Compound, Space group, System, Theory, Remark, Result
C3 N6 Y2, R-3c, interstitial nitrogen, DD-RSH-CAM, -, transition level above valence band (+1/-1) 3.70 eV; transition level below conduction band (+1/-1) 3.04 eV; transition level above valence band (-1/-2) 6.09 eV; transition level below conduction band (-1/-2) 0.65 eV; transition level above valence band (-2/-3) 6.21 eV; transition level below conduction band (-2/-3) 0.53 eV
Os1 V1, Pm-3m, "(111) surface plane, top layer half a plane of Os, then V", r2SCAN, -, moment within spheres of topmost atoms (V) 1.04 μB
Ag2 Be1 Se4 Sn1, I-42m, "hydrogen interstitial, in the growth that favours it most", r²SCAN+rVV10 with HSE06 band edges, further charges may be stable, formation energy with Fermi level in mid gap 1.28 eV
CoPO3F·3H2O, P-1, "(101) surface plane, top layer 2 H (out of OH2), then O, FH, O (out of OH2) and OH", r²SCAN+U+rVV10, -, tensile surface stress averaged over directions 0.4 N/m
marcasite FeTe2, -, bromine replacing tellurium, r²SCAN with HSE06 band edges, -, zero phonon line (electron capture at charge +1) 0.76 eV; relaxation energy (electron capture at charge +1) 0.11 eV; mean phonon energy (electron capture at charge +1) 26 meV; lower bound on the Huang Rhys factor (electron capture at charge +1) 4.2; classical barrier to nonradiative capture (electron capture at charge +1) 0.95 eV; emission peak if radiative (electron capture at charge +1) 0.65 eV
As2 In1 O8 Sc1, I-4m2, "(101) surface plane, top layer In, then 2 O, from the bulk band edges", r2SCAN, -, electron affinity 3.57 eV
Cu1 Hf1 In1 S4, Imma, "magnesium replacing copper, in the growth that favours it most", r²SCAN with HSE06 band edges, further charges may be stable, formation energy with Fermi level at valence band top (charge +1) -1.00 eV; formation energy with Fermi level at valence band top (charge 0) 0.28 eV
C6H4Ag2N8, Pna21, "vacant hydrogen site, site 4a at 0.15 0.78 0.26", r²SCAN+rVV10 with HSE06 band edges, -, transition level above valence band (+1/0) 0.46 eV; transition level below conduction band (+1/0) 2.39 eV; transition level above valence band (0/-1) 1.41 eV; transition level below conduction band (0/-1) 1.43 eV
P1 Pt3 Y1, P4mm, "(111) surface plane, top layer Pt, then YPt2", r2SCAN, -, work function 4.54 eV
Br2 Co1, P-3m1, "(0001) surface plane, top layer Br, then Co", r²SCAN+U+rVV10, -, cleavage energy 15.0 meV/Å²; tensile surface stress averaged over directions 0.0 N/m
Cu2O, Pn-3m, N on O's site next to interstitial H, HSE06, -, net spin moment (charge 0) 0 μB
Ag2 B2 S3 Se1, C2, "(30-1) surface plane, top layer S, then Ag2B2SeS, from the bulk band edges", r2SCAN, -, ionization energy 5.65 eV